## Th3P4-type U3Sb4
PBEsol+SOC results
maximum local spin moment: 1.657 Bohr magnetons
maximum on-site orbital magnetic moment (absolute value): 2.628 Bohr magnetons
experiment: ordered moment 1.72 μB (Th3P4 type, for U, U1-4 sites, net moment along [001])

## PbCdS2 (space group P3m1), at 0.5 GPa
DFT-r2SCAN results
electron effective mass m*: 0.42 m_e

## ordered Ba0.5Sr0.5FeO3 (space group P4/mmm)
DFT-PBEsol results
remark: doubtful
spin polarisation in the vicinity of the Fermi level: -26.04 %

## CsGaSe3 (space group Cc)
DFT-PBEsol results
direction-averaged hole mass mh (harmonic mean): 1.278 m_e

## In2Al4P5Sb (space group P3m1)
vdW-DF-cx results
computed direct gap Eg,dir: 0.676 eV

## Y6As2P3Te (space group C2/m)
MACE-MPA-0 (machine-learned potential) results
minimum optical phonon frequency ω_min at the Γ point (imaginary modes negative): 72.12 cm^-1

## ordered AlTe0.25Se0.25S0.5 (space group P1)
HSE06+D3 results
volume per atom: 25.6 A^3/atom

## Cu2Al9 (space group P2_1/c), +6.75% shear strain between [010] and [100]
DFT-PBEsol results
electronic DOS in a window of about ±0.4 eV centered on the Fermi energy: 0.350 states/eV per atom
stress in shear: 2.550 GPa